According to a mean-field microkinetic model on optB88-vdW//rev-vdW-DF2 (worse than guessing on published processes), thermal ALD of Ru on Ru(0001) from Ru(Me-amd)2(CO)2, then chd (doses: 10 Pa for 2 s then 100 Pa for 10 s, with 5 s purges, Me-amd: N,N'-dimethylacetamidinate, chd: 1,3-cyclohexadiene) (remark: this model missed its lab check; the model has no sink for the precursor's carbon, so any that stays limits growth; no growth of Ru, with solid C favoured; that may be false, as this functional puts deposition too far uphill) has a net Ru growth per cycle at 100 °C of 0.00 atoms/nm², a net Ru growth per cycle at 200 °C of 0.00 atoms/nm², a net Ru growth per cycle at 300 °C of 0.00 atoms/nm² and a net Ru growth per cycle at 400 °C of 0.00 atoms/nm².
According to a mean-field microkinetic model on rev-vdW-DF2 (worse than guessing on published processes), thermal ALD of RuSi on Ru/Si-terminated CsCl-type RuSi(110) from RuCp2, then SiH4 (doses: 10 Pa for 2 s then 100 Pa for 10 s, with 5 s purges) (remark: this model missed its lab check; growth from the precursor alone may be false; the model has no sink for the precursor's carbon, so any that stays limits growth; no growth of RuSi, with solid SiC favoured; that may be false, as this functional puts deposition too far uphill) has a net Ru growth per cycle at 100 °C of 0.00 atoms/nm², a net Si growth per cycle at 100 °C of 0.00 atoms/nm², a net Ru growth per cycle at 200 °C of 0.00 atoms/nm² and a net Si growth per cycle at 200 °C of 0.00 atoms/nm².